{"compound": "Cu3Pd2Sc", "space_group": "C2/c", "method": "r2SCAN", "spectral reflectance R(λ) at 450 nm [%]": 50, "spectral reflectance R(λ) at 550 nm [%]": 52, "spectral reflectance R(λ) at 633 nm [%]": 51, "spectral reflectance R(λ) at 650 nm [%]": 51}